Simulation summary

WAs [I41md], (110) surface, 4.7 Å film by MACE-MPA-0 (machine-learned potential) => specific surface energy 0.84 J m-2
TaMo3S7Te [P3m1], neutral S vacancy (site 1 of 7), 36-atom cell by HSE12s => DOS within ~0.4 eV of E_F 0.085 states/eV per atom
Pt3Ag2 [I4/mmm], (110) surface plane, 5.9 Å film by MACE-MPA-0 (machine-learned potential) => specific surface energy 1.45 J m-2
Ba2Cu3O5 [Cmmm], (100) surface plane, 4.0 Å film by GGA-PBEsol => DOS within ~0.2 eV of E_F 0.580 states/eV per atom
Li2UN2 [P-3m1], (11-20) surface plane, 3.4 Å film by HSEsol (remark: doubtful: it includes the strain energy of another functional's geometry) => specific surface energy 1.07 J m-2
LaNiGe [P63/mmc], (11-20) surface, 6.2 Å film by r²SCAN => E_vac − E_F 3.42 eV
Sc2Hf2Co3 [R-3m], (0001) surface plane, 14.0 Å film by r2SCAN+rVV10 => calculated bandgap 0.00 eV
HgZnSeTe [P3m1] by SevenNet-0 (machine-learned potential) => single-crystal elastic constant C44 10.70 GPa, Hill-averaged Poisson ratio 0.372, longitudinal wave velocity of the polycrystalline aggregate 2.946 km/s, isotropic aggregate V_S 1.329 km/s, Debye temperature from elastic wave velocities 143.5 K
Hf4Zr2CN5 [C2/m] by HSE => calculated bandgap 0.00 eV
PdCo2NiGe2 [P3m1], Pt substituting for Ni, 1 in 6 by GGA-PBEsol => DOS within ~0.4 eV of E_F 0.757 states/eV per atom, spin polarization near the Fermi level -11.72 %, largest on-site spin moment 0.437 Bohr magnetons
Sc3Co7Ga2 [C2/m] by GGA-PBEsol => DOS within ~0.4 eV of E_F 1.121 states/eV per atom, spin polarization near the Fermi level -33.93 %, largest on-site spin moment 1.109 Bohr magnetons
Ag4Cu [I4/mmm], Zn substituting for Ag (next to 8 Ag and 4 Cu), 1 in 20 by HSE => DOS within ~0.4 eV of E_F 0.222 states/eV per atom
D019 MoCo3 [P63/mmc], Rh substituting for Mo, 1 in 6 by r²SCAN => DOS within ~0.4 eV of E_F 0.771 states/eV per atom, spin polarization near the Fermi level -4.70 %, cell spin magnetic moment 14.47 Bohr magnetons, largest on-site spin moment 1.105 Bohr magnetons
Ti5WRu6, (001) film, about 13 Å thick ({110} on the underlying cubic axes), with Al for the outermost Ru by r²SCAN => calculated bandgap 0.00 eV
2H-gallium arsenide by HSE => calculated maximum bandgap in the neighbourhood of the Fermi energy 1.356 eV, calculated ε(lowest unoccupied) − ε(highest occupied) 1.356 eV; vs measured: GaAs (phase not stated): band gap = 1.4 eV (n+ layer, rounded value)
AsTe2 [P21], Bi-on-Te substitution (site 2 of 4), 1 in 24 by r2SCAN+D4 => calculated ε(lowest unoccupied) − ε(highest occupied) 0.000 eV